DFT results

MACE-MPA-0 (machine-learned potential) run on Mn1 Ni5 in Cmmm (remark: without LO-TO splitting) finished: highest zone-center phonon = 251 cm-1
r2SCAN meta-GGA run on Al4 Mo11 Nb1 in I4̄2m finished: density of states within about 0.4 eV of the Fermi level = 0.394 states/eV per atom
r2SCAN meta-GGA run on As1 Te1 U1 in P4/nmm, (100) slab, d_slab = 4.1 Å (remark: doubtful: the cell isn't fully relaxed) finished: surface energy = 0.63 J/m2
HSE06 hybrid DFT run on L12 Ni₃Fe finished: density of states within about 0.4 eV of the Fermi level = 0.257 states/eV per atom, spin polarisation near the Fermi level = -16.27 %, largest spin moment on one atom = 3.529 μB [experiment: ordered moment = 3 μB (for Fe, ordered alloy, approximate value, neutron scattering)]